PET-OMat-S (machine-learned potential) predicts that CuIn2 (Fm-3m) has a formation enthalpy of -0.02 eV/atom.
MS2 gives Cd4TeSeS2 (Cm) a formation enthalpy of -0.55 eV/atom.